Within MACE-MPA-0 (machine-learned potential), Li₅CuO₄ (C2/m, monoclinic) (-1.5% biaxial strain in (100), no Poisson relaxation) (remark: without LO-TO splitting) is found to have a maximum zone-center phonon frequency (no LO-TO splitting) of 609 1/cm.